DFT-HSE06 run on V_Si near the interface of SiO₂ on the 4H polytype of SiC, (11̄00) face, site bonded to 3 C + 1 O, 4H-SiC region, 1.1 Å from interface 2 (remark: one site in one model; the defect moves or rebonds away from this site; this method missed its lab check) finished: isotropic C1̄3 hyperfine coupling of the atom with the most spin at charge state +1 = 123.5 MHz